DFT results

- CoCu (No. 59), lattice fixed to that of PtCu: PBEsol (remark: doubtful) mean nearest-neighbour (NN) spacing 2.531 Å
- VSn2 (No. 181), uniaxial [0001] strain of +3.6%, laterally clamped: PBEsol mean nearest-neighbour (NN) spacing 2.926 Å, shortest Sn–X distance (X in the first shell) 2.926 Å, maximum first-shell Sn–neighbour separation r_max 3.054 Å
- HfTi2VO8 (No. 47), under +5.4% shear between [010] and [001]: PBE mean nearest-neighbour (NN) spacing 1.973 Å, shortest Ti–X distance (X in the first shell) 1.946 Å, maximum first-shell Ti–neighbour separation r_max 2.055 Å
- Hf3Ni4 (No. 148), lattice fixed to that of Ti3Ni4: PBE mean nearest-neighbour (NN) spacing 2.458 Å, avg. NN distance at the Hf site (10 neighbors) 2.622 Å
- L11 PdPt (No. 166), under +4.5% shear between [11-20] and [0001]: LDA mean nearest-neighbour (NN) spacing 2.690 Å, shortest Pd–X distance (X in the first shell) 2.690 Å, maximum first-shell Pd–neighbour separation r_max 2.790 Å
- ZrAsBr, sheet, +2% biaxial strain in its plane: PBE mean nearest-neighbour (NN) spacing 2.723 Å, geometric thickness (center to center of the outermost atoms) 3.187 Å, shortest Zr–X distance (X in the first shell) 2.624 Å, maximum first-shell Zr–neighbour separation r_max 2.920 Å
- ordered PtSi0.25Ge0.75 (No. 6), (100) biaxial strain, ε∥ = +3%, ε⊥ = 0: r2SCAN mean nearest-neighbour (NN) spacing 2.474 Å, shortest Pt–X distance (X in the first shell) 2.390 Å, maximum first-shell Pt–neighbour separation r_max 3.210 Å
- Ge3Si5 (P3m1), +1.8% shear strain between [1-100] and [11-20]: PBE mean nearest-neighbour (NN) spacing 2.400 Å, shortest Ge–X distance (X in the first shell) 2.411 Å, maximum first-shell Ge–neighbour separation r_max 2.446 Å
- Ge2ZrSiO6 (Pmm2), on the lattice of Ge2ZrTiO6: PBEsol mean nearest-neighbour (NN) spacing 1.863 Å, mean distance between the Si site and its first-shell neighbors 1.606 Å
- V2RuCoSi2 (R-3m), -1.5% biaxial strain in the (0001) plane, other dimensions held: PBEsol mean nearest-neighbour (NN) spacing 2.361 Å, shortest Ru–X distance (X in the first shell) 2.411 Å, maximum first-shell Ru–neighbour separation r_max 2.538 Å
- ordered Sn0.375Si0.625 (No. 35), lattice fixed to that of Ge3Si5: r2SCAN mean nearest-neighbour (NN) spacing 2.333 Å, avg. NN distance at the Sn site (4 neighbors) 2.494 Å
- GaScO3 (No. 161), uniaxial [11-20] strain of +1.6%, laterally clamped: PBE mean nearest-neighbour (NN) spacing 1.987 Å, shortest O–X distance (X in the first shell) 1.956 Å, maximum first-shell O–neighbour separation r_max 2.197 Å
- TaNb4CN4 (No. 38), under +2.25% shear between [010] and [100]: r2SCAN mean nearest-neighbour (NN) spacing 2.211 Å, shortest Ta–X distance (X in the first shell) 2.195 Å, maximum first-shell Ta–neighbour separation r_max 2.251 Å
- rhodium sesquioxide (Rh2O3) (No. 167), (0001) biaxial strain, ε∥ = +1.6%, ε⊥ = 0: PBE mean nearest-neighbour (NN) spacing 2.078 Å, shortest O–X distance (X in the first shell) 2.078 Å, maximum first-shell O–neighbour separation r_max 2.099 Å
- ordered Ba0.5Ca0.5TiO3 (No. 225), (111) biaxial strain, ε∥ = +1.5%, ε⊥ = 0: r2SCAN mean nearest-neighbour (NN) spacing 2.145 Å, shortest O–X distance (X in the first shell) 1.984 Å, maximum first-shell O–neighbour separation r_max 1.984 Å
- PbRu3O8 (No. 65), (001) biaxial strain, ε∥ = -1.5%, ε⊥ = 0: PBE mean nearest-neighbour (NN) spacing 1.965 Å, shortest Ru–X distance (X in the first shell) 1.915 Å, maximum first-shell Ru–neighbour separation r_max 2.012 Å
- WTe2, sheet, +0.8% biaxial strain in its plane: PBEsol mean nearest-neighbour (NN) spacing 2.718 Å, geometric thickness (center to center of the outermost atoms) 3.604 Å, shortest Te–X distance (X in the first shell) 2.718 Å, maximum first-shell Te–neighbour separation r_max 2.718 Å
- Ga2AlPAs2 (No. 44), (001) biaxial strain, ε∥ = +1%, ε⊥ = 0: PBE mean nearest-neighbour (NN) spacing 2.439 Å, shortest P–X distance (X in the first shell) 2.411 Å, maximum first-shell P–neighbour separation r_max 2.420 Å
- Zr2WGe6 (No. 21), under +1.5% shear between [100] and [010]: PBEsol mean nearest-neighbour (NN) spacing 2.668 Å, shortest Ge–X distance (X in the first shell) 2.650 Å, maximum first-shell Ge–neighbour separation r_max 2.961 Å
- calcium ruthenium trioxide (CaRuO3) (No. 140), lattice fixed to that of SrRuO3: PBEsol mean nearest-neighbour (NN) spacing 2.081 Å, avg. NN distance at the Ca site (12 neighbors) 2.777 Å
- Sr2RuSnO6 (No. 12), uniaxial [100] strain of +1%, laterally clamped: PBEsol mean nearest-neighbour (NN) spacing 2.100 Å, shortest Sn–X distance (X in the first shell) 2.069 Å, maximum first-shell Sn–neighbour separation r_max 2.071 Å
- MgCd2Hg3Se6 (No. 156), uniaxial [1-100] strain of +3%, laterally clamped: PBEsol mean nearest-neighbour (NN) spacing 2.651 Å, shortest Se–X distance (X in the first shell) 2.604 Å, maximum first-shell Se–neighbour separation r_max 2.689 Å
- VCrCl6, two-dimensional structure, biaxially strained in plane by +0.75%: PBEsol mean nearest-neighbour (NN) spacing 2.333 Å, geometric thickness (center to center of the outermost atoms) 2.655 Å, shortest Cr–X distance (X in the first shell) 2.330 Å, maximum first-shell Cr–neighbour separation r_max 2.330 Å
- PbGe7 (No. 25), under +1.5% shear between [100] and [010]: r2SCAN mean nearest-neighbour (NN) spacing 2.493 Å, shortest Ge–X distance (X in the first shell) 2.447 Å, maximum first-shell Ge–neighbour separation r_max 2.691 Å
- TlSbSeTe (Pmm2), on the lattice of TlSbSTe: rVV10 mean nearest-neighbour (NN) spacing 3.058 Å, avg. NN distance at the Se site (6 neighbors) 3.065 Å
- GaGe2BiSe5 (P3m1), on the lattice of ScGe2BiSe5: rev-vdW-DF2 mean nearest-neighbour (NN) spacing 2.689 Å, avg. NN distance at the Ga site (6 neighbors) 2.705 Å
- ordered In0.5Ga0.5AlSe3 (No. 6), under +3% shear between [001] and [010]: PBEsol mean nearest-neighbour (NN) spacing 2.398 Å, shortest Se–X distance (X in the first shell) 2.327 Å, maximum first-shell Se–neighbour separation r_max 2.625 Å
- LuNi5 (No. 191), under +2.25% shear between [0001] and [11-20]: PBE mean nearest-neighbour (NN) spacing 2.469 Å, shortest Ni–X distance (X in the first shell) 2.400 Å, maximum first-shell Ni–neighbour separation r_max 2.445 Å
- Pt3Se4Te2, two-dimensional structure, biaxially strained in plane by +2%: PBEsol mean nearest-neighbour (NN) spacing 2.583 Å, geometric thickness (center to center of the outermost atoms) 12.19 Å, shortest Te–X distance (X in the first shell) 2.626 Å, maximum first-shell Te–neighbour separation r_max 2.642 Å
- YLuScAlO6 (R3), on the lattice of LuInScAlO6: r2SCAN mean nearest-neighbour (NN) spacing 1.989 Å, avg. NN distance at the Y site (6 neighbors) 2.238 Å
- Pt3Te2, two-dimensional structure, biaxially strained in plane by +1%: PBE mean nearest-neighbour (NN) spacing 2.656 Å, geometric thickness (center to center of the outermost atoms) 5.147 Å, shortest Te–X distance (X in the first shell) 2.574 Å, maximum first-shell Te–neighbour separation r_max 2.779 Å
- Ba2TiSnO6 (No. 25), (001) biaxial strain, ε∥ = +2%, ε⊥ = 0: PBE mean nearest-neighbour (NN) spacing 2.170 Å, shortest Ba–X distance (X in the first shell) 2.853 Å, maximum first-shell Ba–neighbour separation r_max 3.019 Å